Simulation summary

According to r²SCAN+U, FeO3Rh in R-3 has a calculated electronic band gap of 1.22 eV.
At the HSE06 level, Mo2OsTe4 in P-1 shows a calculated electronic band gap of 0.67 eV.